{"compound": "SiH₃CH₃ on Si-terminated tetragonal WSi₂(112) with 8.0 preadsorbed Cl atoms per nm²", "system": "in-plane cell area 1.24 nm²", "method": "RPBE//rev-vdW-DF2", "remark": "the same calculation in rev-vdW-DF2 missed its lab check on clean surfaces; the surface itself rearranges; the layer rearranges into a lower form than its reference; may include a further rebuilding of the surface", "adsorbate binding energy (negative = attractive) [eV]": 0.16, "coverage-induced change in adsorption energy from the clean surface (positive if weaker) [eV]": 0.01}
{"compound": "orthorhombic-phase Hf₀.₅Zr₀.₅O₂ with TiN(111) top and bottom electrodes and 5.6 O atoms added per nm²", "system": "Ti atom (bonded to 3 N at 2.07 to 2.13 Å and 2 O at 2.13 to 2.20 Å; 2.1 Å from the defect's centre; in the electrode's outer plane that the polarization points towards) at an O vacancy (1.5 Å outside the electrode's outer plane that the polarization points towards) in a stack", "method": "r2SCAN ΔSCF", "remark": "atoms' shifts narrowly missed their lab check; one small model of the interface; the oxide has a head-to-head domain wall; includes a wider rearrangement of the stack; atoms move off their sites", "Ti 2p3/2 BE (vs. EF, calibrated to one measured line) [eV]": 454.60, "ΔEB(Ti 2p) relative to the electrode-interior average without the defect [eV]": -0.56}
{"compound": "monoclinic HfO₂ of space group P21/c doped with La at a 12.5% cation-site fraction and F at a 6.25% anion-site fraction", "system": "cell and ions relaxed to zero stress, single Hf₂₈La₄O₆₀F₄ SQS cell", "method": "DFT-HSE06", "remark": "not checked against measurements", "calculated E_gap (counting any defect levels) [eV]": 5.96}
{"compound": "4H-carborundum", "system": "(Cᵢ + Cᵢ) complex, N↑ − N↓ equivalent to 1 μB at q = +1 and 0 μB at q = 0", "method": "HISS", "ΔQ (+1/0) [amu^½ Å]": 0.78, "ΔR_max between charge states +1 and 0 [Å]": 0.08}
{"compound": "aqueous conversion of [Ti(NH2OH)(H2O)5]³⁺ (octahedral, doublet, ligand bound by 1 O on N, protonated at amine N) to [Ti(NH2OH)(H2O)6]³⁺ (capped trigonal prismatic, doublet, ligand bound by 1 O on N, protonated at amine N)", "system": "balanced by liquid water; ligand, in any protonation state: hydroxylamine", "method": "LC-ωPBE-D3(BJ)/SMD//B3LYP-D4 with no outer waters", "remark": "not checked against measurements", "standard Gibbs energy change (ΔG°, 25 °C) [kJ/mol]": 29.8}
{"compound": "clean aluminum (111) surface", "system": "ordered monolayer of the amine C4H11N (R-NH2 → RNH2*, R = butyl), grafting density 4.15 molecules/nm², 2 per simulation cell", "method": "rev-vdW-DF2", "remark": "not checked against measurements; a thicker slab binds a little more weakly", "ΔE_rxn per molecule (vs uncoated surface + gas, negative if favourable) [eV]": -0.91, "SAM formation energy per area vs the unfunctionalized surface and gas-phase precursor (favorable when negative) [eV/nm²]": -3.8}
{"compound": "gaseous RuO3F", "system": "name: fluorotrioxoruthenium", "method": "G0W0@ωB97X-D3(BJ)//ωB97X-D3(BJ)", "remark": "not checked against measurements", "vertical ionization energy from occupied level 1 (counted from the HOMO, degenerate levels as one) [eV]": 10.7, "vertical ionization energy from occupied level 2 (counted from the HOMO, degenerate levels as one) [eV]": 12.6, "vertical ionization energy from occupied level 3 (counted from the HOMO, degenerate levels as one) [eV]": 13.1, "vertical ionization energy from occupied level 4 (counted from the HOMO, degenerate levels as one) [eV]": 13.4, "vertical ionization energy from occupied level 5 (counted from the HOMO, degenerate levels as one) [eV]": 14.1, "vertical ionization energy from occupied level 6 (counted from the HOMO, degenerate levels as one) [eV]": 14.7}
{"compound": "OsAl", "space_group": "Pm-3m", "system": "I trapped at a vacancy of Os", "method": "RPBE on rescaled r2SCAN geometries", "remark": "not checked against measurements; the lowest interstitial has a host atom off its site, which may take a high barrier to reach; the small cell strains the interstitial, raising its energy", "common logarithm of the vacancy content per matrix atom that puts half of the I in I–vacancy complexes at 100 °C": -93.7, "common logarithm of the vacancy content per matrix atom that puts half of the I in I–vacancy complexes at 400 °C": -51.9, "common logarithm of the vacancy content per matrix atom that puts half of the I in I–vacancy complexes at 800 °C": -32.5}
{"compound": "reaction NiCp(NO)* → Ni(Cp)* + NO* on Si-terminated NiSi2(111) precovered with 5.2 CH3 per nm²", "system": "in-plane cell area 1.15 nm²", "method": "r2SCAN+rVV10//rev-vdW-DF2", "remark": "the same calculation in rev-vdW-DF2 missed its lab check on clean surfaces' barriers", "Ea from the adsorbed reactant [eV]": 0.64, "transition-state energy relative to the gas-phase reactant [eV]": -0.69}
{"compound": "2H-MoTe2 (P63/mmc) with As on 1% of the Te sites (2.6×10²⁰ cm⁻³)", "system": "bulk layered crystal, periodic array of neutral dopants, at the undoped r2SCAN+rVV10 lattice, no spin-orbit coupling", "method": "r2SCAN on r2SCAN+rVV10 geometries", "remark": "the same calculation in HSE06 missed its lab check", "optical hole mass with EF shifted rigidly in the undoped host bands to give the same hole count [m_0]": 1.30, "unscreened intraband plasma energy ħω_p of the dopant-free host with the Fermi level rigidly shifted to the same hole density [eV]": 0.524}
{"compound": "W at the Cu(111)/Ti(0001) coincidence interface", "system": "interfacial solute density of one atom per 0.66 nm², 4:3 surface cells in coincidence at 30°, titanium layer strained by -0.6% and -0.6%", "method": "DFT-PBEsol", "remark": "the same calculation in r2SCAN missed its lab check; an idealized interface, with no sites tried inside the Ti; the conductor would break within itself first", "effect of solute on work of separation, per solute atom, Rice-Wang (positive = cohesion-enhancing, negative = embrittling), Cu-side fracture surface carrying the solute [eV]": 0.84}
{"compound": "third TS in breaking the Si-Si bond of the silicon model cluster Si(SiH₃)F₂-SiH₃ with OH⁻ ions in water", "system": "no further explicit waters, etchant at 1 mol/L, associative path; at this point: H transfer", "method": "B3LYP-D4/C-PCM", "distance between the central Si and the leaving Si [Å]": 4.080, "abs(ν_imag) [1/cm]": 436}
{"compound": "ZnTe", "space_group": "F-43m", "system": "Al on Zn's site next to P on Te's site, in its lowest form at each charge", "method": "DFT-r2SCAN", "remark": "not checked against measurements", "relaxation volume ΔV_rel of the 0 charge state [Å^3]": -17.9, "rate of change of formation energy with (001) in-plane biaxial tensile strain at charge 0 [meV/%]": 51, "lowest slope of formation energy vs. tensile strain among defect orientations, uniaxial stress along [110], charge 0 [meV/%]": 23, "maximum ∂E_form/∂ε over orientations, uniaxial tension along [110] with lateral relaxation, charge state 0 [meV/%]": 27}
{"compound": "the second transition state in the aqueous cleavage of the Ge-Si bond of Ge(SiH3)(OH)2-SiH3 (a cluster model of SiGe) by water", "system": "2 further explicit waters, in pure water, direct path with no adduct; at this point: 2 H transfers", "method": "B3LYP-D4/C-PCM", "internuclear distance of the scissile Ge–Si bond to the leaving group [Å]": 4.027, "abs(ν_imag) [1/cm]": 651}
{"compound": "TiO₂(101) (anatase, clean surface)", "system": "C atom (bonded to 2 O and C) of intact adsorbed acetic acid, adsorbed at a surface density of 0.86 × 10¹⁴ per cm²", "method": "r2SCAN ΔSCF on r2SCAN+rVV10 geometries", "remark": "less sure, as electrons probably drifted into a level that the hole pulls down", "C 1s core-level binding energy (CLBE, from the surface's pre-adsorption vacuum level, aligned to one measured peak) [eV]": 294.90}
{"compound": "amorphous oxide of Ga and Zn in the atomic ratio 2:1", "system": "O atom (bonded to 3 Ga; 3.06 Å from the defect) at an O vacancy (charge 0; the missing O was bonded to 2 Ga and 1 Zn; nearest metals Ga at 1.5 Å, Ga at 1.7 Å, Zn at 2.6 Å, Zn at 3.2 Å and Ga at 3.6 Å)", "method": "DFT-r2SCAN", "remark": "such values missed their lab check; a learned potential made the glass", "¹⁷O quadrupolar coupling constant C_Q [MHz]": 5.96, "η (EFG)": 0.16}
{"compound": "amorphous oxide of Ga and Zn in the atomic ratio 5:1", "system": "O atom (neighbours Ga at 1.82 Å (which has 4 O), Ga at 1.83 Å (4 O), Zn at 2.02 Å (5 O)), pristine, quenched model 3", "method": "LAK ΔSCF on r2SCAN geometries", "remark": "not checked against measurements; a learned potential made the glass", "oxygen 1s core-level binding energy minus its mean value in the film without defects [eV]": 0.38}
{"compound": "amorphous ZrO₂/amorphous Al₂O₃ heterostructure", "system": "O atom (bonded to 3 Al at 1.74 to 1.85 Å; 2.4 Å from the defect's centre; 3.0 Å into the amorphous Al2O3 from the interface) at an O vacancy (charge 0; 2.0 Å into the amorphous Al2O3 from the interface) in a stack", "method": "r2SCAN ΔSCF on HSE06 geometries", "remark": "atoms' shifts narrowly missed their lab check; one small model of the interface; includes this model's interface dipole", "O 1s binding energy shift relative to the average inside the defect-free amorphous ZrO₂ [eV]": 0.88}
{"compound": "intermediate 1 for Si-N cleavage of Si(NH₂)₂(OH)-NHSiH₃ (Si3N4 cluster model) by H₃PO₄ in aqueous solution", "system": "1 further explicit water, etchant at 1 mol/L, associative path; at this point: adduct", "method": "B3LYP-D4/C-PCM", "internuclear distance of the scissile Si–N bond to the leaving group [Å]": 1.715}
{"compound": "solid B3N9Cl6 (SMILES N#[N+]N1[B-](Cl)(Cl)N([N+]#N)[B-](Cl)(Cl)N([N+]#N)[B-]1(Cl)Cl)", "system": "crystalline molecular solid, P21/c symmetry, primitive-cell Z = 4", "method": "rev-vdW-DF2", "remark": "this method missed its lab check on differences between like compounds", "zero-point energy contribution to the sublimation enthalpy [kJ/mol]": -3.1}
{"compound": "non-crystalline Ta₂O₅ with 4.7 surface OH per nm²", "system": "reaction O-H* + O-Zr(NEtMe)3* → (O)2Zr(NEtMe)2* + HNEtMe (later ligand exchange; following O-H* + Zr(NEtMe)4 → O-Zr(NEtMe)3* + HNEtMe; the grafted Zr is bonded to one O and one OH of the surface), A = 1.27 nm² per surface cell", "method": "ωB97M-V//r2SCAN+rVV10", "remark": "not checked against measurements; may be largely strain; one patch of a glass that a learned potential made", "reaction energy with products at infinite separation [eV]": -0.14, "reaction energy with products still adsorbed [eV]": -1.33, "desorption energy of the gaseous product [eV]": 1.19}
{"compound": "pristine (0001) facet of α-phase Al₂O₃", "system": "Cl atom (in BCl2; bonded to B) of the adsorbed product of the step BCl3 → BCl2* + Cl*, adsorbed at a surface density of 0.73 × 10¹⁴ per cm²", "method": "HSE06 ΔSCF on r2SCAN+rVV10 geometries", "remark": "not checked against measurements; the product may have lower forms", "Cl 2p3/2 binding energy minus that of Cl bonded to B in gaseous BCl₃ [eV]": -0.10}
{"compound": "Fe_Mo with an adjacent Se vacancy in freestanding single-layer 2H-MoSe₂", "method": "rev-vdW-DF2", "remark": "its spin or shape changed in this method; a lower bound, as the guest's own compounds aren't counted; not checked against measurements", "defect formation energy in the neutral charge state, Mo-rich limit, bulk bcc Fe as the Fe reservoir [eV]": 3.25, "defect formation energy in the neutral charge state, Se-rich limit, bulk bcc Fe as the Fe reservoir [eV]": 2.33}
{"compound": "short-circuited stack of SrO-terminated SrRuO₃(001) bottom electrode, tetragonal P4mm BaTiO₃ (001) film and Ir(001) top electrode", "system": "17-cation-plane film with TiO₂ terminations, cubic-perovskite SrRuO₃ and fcc Ir matched to the film in-plane lattice, sharp interfaces, single domain, P pointing toward the bottom interface after spontaneously switching from the opposite state", "method": "PBEsol on r2SCAN+rVV10 geometries", "remark": "the same calculation in HSE06 missed its lab check; sensitive to spin; a band edge is near the Fermi level in r2SCAN+rVV10, so carriers may spill into the film", "Schottky barrier for electrons ΦBn (P away from the contact) [eV]": 0.31, "electron barrier height for polarization directed toward the interface [eV]": 0.01, "hole SBH at the interface on the tail side of the polarization vector [eV]": 1.51, "hole Schottky barrier height with polarization pointing toward the interface [eV]": 1.81}
{"compound": "amorphous phase of In-Ga-Zn-O with 1:2:1 cation stoichiometry", "system": "O atom (bonded to 2 In and 2 Ga; 3.89 Å from the defect) at interstitial H (charge +1; as a hydroxyl; nearest metals Zn at 2.3 Å, In at 2.4 Å, Ga at 2.6 Å, In at 2.6 Å and Ga at 2.8 Å)", "method": "DFT-r2SCAN", "remark": "not checked against measurements; a learned potential made the glass; without the cell's charged background, about 0.2 eV higher per unit of positive charge; with the core hole its sign may differ", "initial-state contribution to the O 1s binding energy shift from the average over O atoms in the defect-free film [eV]": 0.07, "initial-state contribution to the O 1s binding energy shift, referenced to the same atom with no defect present [eV]": -0.09}
{"compound": "reaction Cu(acac)* + H* → Cu* + Hacac* on Al/Cu-terminated η2-CuAl(001) (axes b < c < a)", "system": "Hacac: acetylacetone (enol), acac: acetylacetonate", "method": "optB88-vdW//rev-vdW-DF2", "remark": "this method puts whole depositions too far uphill", "surface reaction energy ΔE, each adsorbate in its own cell [eV]": 0.35}
{"compound": "MoOCl₄* dissociation into MoOCl₃* and Cl* on Si-terminated Mo₃Si(110) with 14.8 preadsorbed O atoms per nm²", "system": "in-plane cell area 1.35 nm²", "method": "rev-vdW-DF2", "remark": "this method missed its lab check on clean surfaces' barriers; the layer has a lower arrangement that the search missed; the surface itself rearranges; the layer rearranges into a higher form than its reference, and a lower one may exist; it binds differently on the clean surface", "coverage-induced shift of the transition-state energy from its clean-surface value, both relative to the gas phase [eV]": 3.58}
{"compound": "a 4-atom Sb cluster on TiN(111), with a full layer of F in the places of the next N", "system": "lowest form found, unreacted with the surface", "method": "RPBE", "remark": "the same calculation in r2SCAN+rVV10 missed its lab check; an idealized termination", "average energy per atom needed to remove all atoms of the cluster from the surface to vacuum as free atoms [eV]": 2.13, "fragmentation energy, N → 2 + 2 atoms, both fragments adsorbed [eV]": 2.81}
{"compound": "monoclinic hafnium(IV) oxide", "space_group": "P2₁/c", "system": "(Cuᵢ + Sr_Hf) complex, lowest formation energy configuration for each q", "method": "DFT-HSE06", "remark": "not checked against measurements", "ε(0/−) − Ev [eV]": 2.94, "dε(0/-1)/dP, referenced to the VBM [meV/GPa]": -18, "pressure coefficient of the (0/-1) transition level relative to the conduction band, as depth below the CBM [meV/GPa]": 18}
{"compound": "amorphous indium tungsten oxide (In:W = 14:1 in atomic ratio) with interstitial hydrogen", "system": "sample #3, 156 atoms", "method": "DFT-r2SCAN", "remark": "a learned potential made the glass; the activation energy is too high, to judge by measurements on In-Ga-Zn oxides", "long-range migration enthalpy Em from the ground-state site, q = +1 [eV]": 1.32}
{"compound": "surface reaction (CH₃)₂NNH₂_ads → N(CH₃)₂_ads + NH₂_ads on Rh(111) with a F precoverage of 9.9 × 10¹⁴ atoms/cm²", "system": "in-plane cell area 1.01 nm²", "method": "harmonic transition-state theory on optB88-vdW//rev-vdW-DF2", "remark": "the same calculation in rev-vdW-DF2 missed its lab check on clean surfaces' barriers; the barrier may be too high, as the path starts above the reactants' lowest state; may be too fast, as any rise to the separated fragments isn't counted", "log₁₀ of the forward rate constant kf (s⁻¹) at 200 °C": -1.4, "log₁₀ of the forward rate constant kf (s⁻¹) at 300 °C": 1.0, "log₁₀ of the forward rate constant kf (s⁻¹) at 400 °C": 2.6}
{"compound": "hexagonal tungsten monocarbide", "space_group": "P-6m2", "system": "tin diffusing by the vacancy mechanism, substitutional on the W site, paired with V_W", "method": "DFT-r2SCAN", "remark": "not checked against measurements", "Eb(solute–vacancy), with Eb > 0 for attraction [eV]": 0.77}